Q: What does HSE06-D3(BJ)//r²SCAN+rVV10 with a ωB97M-V cluster correction give for the etch step (*CH2)2(*O)SiF + HF(g) + H2O(g) → (*CH2)2SiF2 + *OH + H2O(g) (HF breaking the Si-O back bond, with H2O as the proton's relay; CH2 in place of two of the site's O neighbours) on α-cristobalite SiO₂(101) surface with 4.9 single silanols/nm² (lateral cell size: 1.63 nm²) (remark: r2SCAN+rVV10 missed its lab check on barriers; a higher saddle may lie on the way; a lower path may exist; the saddle covers only a later part of the step)?
A: The activation energy from the adsorbed state is 2.41 eV and the barrier height relative to the separated reactants is 1.15 eV.

Q: What does HSE06-D3(BJ)//r²SCAN+rVV10 give for the reaction Si4H10(g) → Si2H5* + Si2H5* (dissociative adsorption; Si2H5 goes to the Ge rest atom and Si2H5 to the Ge adatom) at an adatom and the nearest rest atom (bare Ge and bare Ge) on clean Ge(111)-2×2 with adatoms (1.66 nm² cell) (remark: r2SCAN+rVV10 missed its lab check on barriers)?
A: The activation energy from the adsorbed state is 0.67 eV, the transition state energy with respect to the isolated reactants is -0.23 eV, the reverse barrier is 1.69 eV and the overall activation energy, largest rise from any state to a later one is 0.67 eV.

Task: estimate the r²SCAN+rVV10 result for the reaction N-H* + Zr(OMe)4 → N-Zr(OMe)3* + MeOH (first ligand exchange) on NH₂/NH-terminated β-Si₃N₄(0001) (6.0 and 6.0 nm⁻², respectively) (computational cell spanning 1.50 nm^2) (remark: this method missed its lab check on barriers).
Answer: activation energy from the adsorbed state 0.73 eV, E_TS relative to the separated reactants -0.46 eV and reverse energy barrier from the product state before desorption 0.25 eV

Q: What does ωB97M-V//r²SCAN+rVV10 give for the ligand transfer F* + SiH2Cl2 → Cl* + SiH2FCl, which hands Cl to a top Li atom (originally bonded to 5 F) on LiF(100) facet (in-plane supercell area: 1.18 nm2) (remark: r2SCAN+rVV10 missed its lab check on barriers; a higher saddle may lie on the way; a lower path may exist; the saddle may be that of another motion)?
A: The activation energy from the adsorbed state is 1.07 eV, the TS energy relative to separated reactants is 0.73 eV, the transition-state energy relative to the adsorbed products is 1.33 eV and the highest overall barrier between any state and a later state, with the desorption step counted is 1.07 eV.

Task: estimate the r²SCAN+rVV10 result for the etch step *GaF2 + HCl(g) → *GaF2-Cl + H (on 1 O) (HCl splitting its H-Cl bond) on fluorinated β-Ga₂O₃(010) with 2.9 terminal and 8.7 bridging F per nm² (at a site with one Ga that starts bonded to F at 1.75, F at 1.99, O at 1.87, O at 1.87 and O at 2.05 Å, 1.37 nm² cell) (remark: not checked against measurements; the surface is metastable, as it has a lower form).
Answer: activation energy from the adsorbed state 0.48 eV, barrier height relative to the separated reactants -0.27 eV and reverse barrier 0.48 eV

Task: estimate the r²SCAN+rVV10 result for the etch step Cl(g) → Cl (on its neighbour Si), with none of the surface's bonds parted (the first reaction of Cl• near the Si-Si back bond of (*GeCl)(*Si)2SiCl) on Si₀.₅Ge₀.₅(100)-(2×1) with one Cl per dimer atom (near the site: one Si atom starts bonded to Si at 2.35, Ge at 2.38, Ge at 2.40, Ge at 2.40 Å, 1.22 nm² cell) (remark: this method missed its lab check on barriers; another bond may react more easily; its electronic state is in doubt; one random arrangement of the alloy; semilocal DFT tends to lower or remove radicals' barriers; the etchant has already bound at the start; the saddle may be that of another motion).
Answer: transition-state energy relative to the initial state of the path 0.00 eV

Task: estimate the r²SCAN+rVV10 result for the reaction O-H* + BBr3 → O-BBr2* + HBr (first ligand exchange) on hydroxylated m-HfO₂(1̄11) (2.3 terminal OH nm⁻², 2.3 bridging OH nm⁻²) (computational cell spanning 1.31 nm^2) (remark: this method missed its lab check on barriers; a higher saddle may lie on the way; a lower path may exist; the products lie above the transition state; the saddle covers only a later part of the step).
Answer: E_TS − E_IS (activation barrier from the start of the path) 0.51 eV and E_TS relative to the separated reactants -2.18 eV

Q: What does RPBE//r²SCAN+rVV10 give for the etch step CCl4(g) → CCl3 (on 1 Sr) + Cl (on 2 Sr), where the CCl3 is held only through its Cl, with no bond from its C to the surface (CCl4 breaking its C-Cl bond) on bare tetragonal SrTiO3(001), SrO-ended (1.21 nm² cell) (remark: not checked against measurements; a structure isn't fully relaxed; the path was followed in a higher electronic state)?
A: The activation energy from the adsorbed state is 0.98 eV, the TS energy relative to separated reactants is 1.01 eV, the reverse barrier is 0.11 eV and the overall energy barrier (largest energy rise from any state to any later state) is 1.01 eV.